Calculated properties

## RuTa2 [C2/m], +2.4% uniaxial deformation along [100]
r2SCAN meta-GGA results
a-axis length: 10.49 Å
b-axis length: 3.144 Å
unit-cell parameter c: 6.500 Å
volumetric mass density: 15.36 g cm⁻³
average nearest-neighbor distance: 2.680 Å
shortest Ru–neighbor distance in the first coordination shell: 2.670 Å

## Mo3Se5Te [Cm]
rev-vdW-DF2 results
volume: 21.4 Å³ per atom